DFT results

Task: estimate the r2SCAN meta-GGA result for hexagonal GeMn$_{2}$ (space group P6$_{3}$/mmc).
Answer: density 7.01 g/cm³, energy above competing phases 29 meV/atom, cohesive energy 3.60 eV/atom and states at Fermi level 0.41 per eV per atom

Task: estimate the r²SCAN+rVV10 result for Mg2CdZnS4 (space group I-42m).
Answer: density 3.32 g/cm³, energy above competing phases 35 meV/atom and cohesive energy 3.61 eV/atom

Q: What does r2SCAN meta-GGA give for Mg3TcN4 (space group P2/c)?
A: The density is 4.68 g/cm³, the energy above competing phases is 68 meV/atom, the cohesive energy is 4.48 eV/atom and the states at Fermi level is 0.18 per eV per atom.

Q: What does r2SCAN meta-GGA give for CaNb2Tc3 (space group P4/mmm)?
A: The density is 8.19 g/cm³, the energy above competing phases is 288 meV/atom, the cohesive energy is 5.62 eV/atom and the states at Fermi level is 0.96 per eV per atom.

Q: What does r2SCAN meta-GGA give for cubic SbSnTi$_{6}$ (space group Pm-3)?
A: The density is 6.06 g/cm³, the energy above competing phases is 4 meV/atom, the cohesive energy is 4.63 eV/atom and the states at Fermi level is 1.01 per eV per atom.

Task: estimate the r2SCAN meta-GGA result for tetragonal Mg$_{4}$O$_{5}$V (space group I4/m).
Answer: density 4.01 g/cm³, energy above competing phases 24 meV/atom and cohesive energy 5.38 eV/atom

Q: What does r²SCAN+rVV10 give for SrMnS2 (space group Pnma)?
A: The density is 3.75 g/cm³, the energy above competing phases is 13 meV/atom and the cohesive energy is 4.66 eV/atom.

Task: estimate the r²SCAN+U result for tetragonal CrO$_{4}$Zr (space group I4$_{1}$/a).
Answer: density 5.47 g/cm³ and energy above competing phases 98 meV/atom